Al_Zr defect near the interface between amorphous ZrO2 and the amorphous Al2O3 beneath it, d = 4.7 Å from interface 1 into a-ZrO2, local coordination 6 × O / DFT-r2SCAN (remark: one site in one model; shallow levels aren't counted) / q for E_VBM ≤ EF ≤ E_CBM in a-ZrO2 -1 e